Calculated properties

DFT-PBEsol predicts that the (100) surface of Na<sub>2</sub>TlNbO<sub>4</sub> (I-42m, #121) (5.9 Å thick film) has an electron affinity of 3.25 eV.

hybrid DFT (HSE06) predicts that the (110) surface of Mn2As2O7 (C2/m) (5.2 Å film) (remark: not the ground state) has an electron affinity of 3.83 eV.

r2SCAN+D3(BJ) gives an ultrathin sheet of In<sub>2</sub>SSe<sub>2</sub> (C2/m, #12) (1 monolayer) an electron affinity of 4.47 eV.

hybrid DFT (HSE06) gives the (010) surface of fergusonite GdTaO<sub>4</sub> (C2/c, #15) (16.5 Å thick film) an electron affinity of 2.88 eV.

DFT-PBEsol predicts that an ultrathin sheet of SnPtSe<sub>4</sub> has an electron affinity of 4.66 eV.

DFT (LDA) predicts that an ultrathin sheet of Mo<sub>2</sub>SSe<sub>3</sub> (Pmc2<sub>1</sub>, #26) (1 monolayer) (remark: doubtful) has an electron affinity of 4.39 eV.

DFT (LDA) gives the (11-20) surface of Cd<sub>3</sub>HgTe<sub>4</sub> (P3m1, #156) (4.6 Å thick film) an electron affinity of 3.44 eV.

hybrid DFT (HSE06) gives the (001) surface of NaMoF<sub>6</sub> (Fm-3m, #225) (8.4 Å thick film) an electron affinity of 5.11 eV.

HSEsol predicts that the (010) surface of PbBrI (Pnma, #62) (11.2 Å thick film) has an electron affinity of 3.81 eV.

DFT (r2SCAN) gives the (010) surface of MgBeSe<sub>2</sub> (Cm, #8) (3.8 Å thick film) an electron affinity of 2.59 eV.

HSE12s gives a film, in (010) orientation, of Ba<sub>3</sub>In<sub>2</sub>Bi<sub>4</sub> (thickness ≈ 7 Å, indices referred to the ordered cell, Al substituted for the outermost In) an electron affinity of 2.92 eV.

HSE12s gives the (010) surface of K<sub>2</sub>W<sub>2</sub>O<sub>7</sub> (P2<sub>1</sub>/c, #14) (13.7 Å thick film) an electron affinity of 2.83 eV.

MS0 predicts that the (11-20) surface of PbCdSnS<sub>3</sub> (P3m1, #156) (4.0 Å thick film) has an electron affinity of 3.07 eV.

DFT (LDA) gives a sheet of h-BN (P63/mmc) (1 layer) an electron affinity of 1.48 eV. Experimentally, BN (cubic, F-43m) has an electron affinity of -0.3 eV.

MS0 predicts that an ultrathin sheet of W<sub>4</sub>MoS<sub>6</sub>Te<sub>4</sub> (Cm, #8) (2L) (remark: doubtful) has an electron affinity of 3.51 eV.

DFT (LDA) predicts that the (100) surface of Cd<sub>3</sub>Hg<sub>2</sub>S<sub>4</sub>Se (I-4m2, #119) (4.2 Å thick film) has an electron affinity of 4.20 eV.

DFT (LDA) predicts that the (11-20) surface of HgZn<sub>2</sub>S<sub>2</sub>Se (R3m, #160) (9.8 Å thick film) has an electron affinity of 4.64 eV.

SCAN predicts that the (110) surface of BaCaCdPAs (Cmc21) (12.7 Å film) has an electron affinity of 1.93 eV.

HISS predicts that a (110) film of Ba2AuP (about 8 Å thick (on the ordered crystal's own axes)) has an electron affinity of 2.41 eV.

r2SCAN+rVV10 predicts that the (001) surface of TlMnCl<sub>3</sub> (Pnma, #62) (7.2 Å thick film) has an electron affinity of 3.02 eV.

hybrid DFT (HSE06) predicts that the (110) surface of Cu<sub>2</sub>O<sub>3</sub> (Fdd2, #43) (3.7 Å thick film) has an electron affinity of 6.21 eV.

r2SCAN+D4 predicts that the (010) surface of CsLiCdO<sub>2</sub> (P-1, #2) (5.6 Å thick film) has an electron affinity of 1.89 eV.

vdW-DF3-opt1 predicts that the (11-20) surface of BaGeOsO<sub>6</sub> (P312, #149) (5.2 Å thick film) has an electron affinity of 3.90 eV.

MS1 gives the (110) surface of La2AuP2O (C2/m) (4.0 Å film) an electron affinity of 2.55 eV.

hybrid DFT (HSE06) gives a film, in (100) orientation, of BeZn<sub>2</sub>Te<sub>3</sub> (parent-cubic {110} orientation, thickness of about 8 Å, with replacement of the outermost tellurium by sulfur) an electron affinity of 3.54 eV.

DFT-PBEsol predicts that the (010) surface of Pb<sub>3</sub>SeTe<sub>2</sub> (C2/c, #15) (20.2 Å thick film) has an electron affinity of 4.19 eV.

TASK gives a neutral missing oxygen atom (site 2 of 3) in a sheet of As<sub>2</sub>O<sub>3</sub> (20-atom host supercell) an electron affinity of 1.71 eV.

vdW-DF-cx gives the (0001) surface of Ba3RhC3N3 (P63/m) (11.5 Å film) an electron affinity of 1.11 eV.

mTASK predicts that an ultrathin sheet of ScTeI (Pmmn, #59) (2L) has an electron affinity of 3.71 eV.

DFT (r2SCAN) predicts that the (001) surface of Y2HfO5 (Cmcm) (5.4 Å film) has an electron affinity of 1.14 eV.

HLE17 gives a sheet of Mo2STe3 (C2/m) (2 layers) an electron affinity of 4.87 eV.

DFT (r2SCAN) predicts that the (100) surface of Cs<sub>3</sub>AuGe<sub>4</sub> (Pmmn, #59) (10.7 Å thick film) has an electron affinity of 2.11 eV.